Computed values

crystal, space group, case, experiment, method, result
Nb₂FeC, No. 194, compare: mixture, -, BEEF-vdW against the same mixture, formation energy from competing phases (BEEF-vdW) 209 meV per atom
EuSO₄, No. 11, -, "EuSO4 (BaSO4 type, Pnma): density = 5.409 g/cm³ (X-ray diffraction)", r²SCAN+rVV10, theoretical density 5.44 g/cm³; energy above the convex hull of competing phases 36 meV per atom; cohesive energy Ec 5.19 eV/atom
rock salt MnN, -, -, -, r²SCAN, formation energy from the elements -0.6 eV/atom
Hf₃Ni₃Sb₄, No. 220, -, -, the learned potential PET-OMATPES (at r²SCAN's structures), MLIP formation energy -0.586 eV/atom; energy in excess of the mixture or the other attempt from a machine-learned interatomic potential 52 meV per atom; P_MLIP (DFT cell) -0.4 GPa
LaAuAl₃, No. 107, -, -, r²SCAN, bulk modulus B 92 GPa
SrNiRhSi₂, No. 119, -, -, r²SCAN, formation energy from the elements -0.7 eV/atom
NaLi₂F₃, No. 164, -, -, r²SCAN, bulk modulus B 67 GPa
Ba₃MnNbO₇, No. 107, -, -, r²SCAN+U, formation energy from the elements -3.0 eV/atom
LaAuS2, P63/mmc, -, -, r²SCAN, theoretical density 5.33 g/cm³; energy above the convex hull of competing phases 92 meV per atom; cohesive energy Ec 4.84 eV/atom
LaAuGe, No. 186, compare: elements, -, PBE, bandgap (GGA-PBE) 0.00 eV
Rb₂CuCrF₆, No. 225, -, -, r²SCAN+U, formation energy from the elements -2.7 eV/atom
SrGeN₂, No. 33, -, -, r²SCAN, theoretical density 5.29 g/cm³; energy above the convex hull of competing phases 50 meV per atom; cohesive energy Ec 4.50 eV/atom